Calculated properties

| Formula | System | Functional | Remark | Lowest segregation energy, referenced to a substitutional site in bulk WSi2 (negative values favour segregation) [eV] |
|---|---|---|---|---|
| Sb on Si sites at the (211) twin boundary in C11b WSi2 | solute concentration at the boundary of 1 atom/0.85 nm² | DFT-r2SCAN | not checked against measurements | -1.24 |